r2SCAN predicts that LaAuO2 (Immm, no. 71) has a field gradient Vzz (La) of 18.2 ×10²¹ V/m², a field gradient's asymmetry (La) of 0.27, a quadrupole coupling size (La) of 90.5 MHz, a highest NQR line (La) of 19.2 MHz, a field gradient Vzz (O) of 9.52 ×10²¹ V/m² and a field gradient's asymmetry (O) of 0.04.